First-principles data

orthorhombic Y₂Ni₈SiGe (Immm), biaxially strained by +2% in the (001) plane by GGA-PBEsol → calculated E_g 0.00 eV
CrAl (Pm-3m) by r²SCAN (remark: not the ground state) → Debye temperature (elastic) 636.6 K